1. CoK3I5 in Pnma, element: Co: PBEsol+U+V (U and V by linear response) largest moment of an atom by PBEsol+U+V 2.57 μB